Simulation summary

crystal  space group  theory  density of states at the Fermi energy [per eV per atom]
intermetallic CaNi$_{2}$Zn$_{2}$  No. 139  r2SCAN  0.39